{"compound": "orthorhombic iridium monosilicide", "space_group": "#62", "system": "F at an interstitial site, most stable site, F takes a site of Si and pushes that atom out, F next to 1 Si and 1 Ir, host Si displaced off the lattice sites", "method": "r²SCAN", "smallest ħω of the three localized F modes in a rigid host lattice [meV]": 20, "F LVM energy (middle of 3 modes, fixed host) [meV]": 41, "highest vibrational mode energy ħω of F (host atoms fixed) [meV]": 67}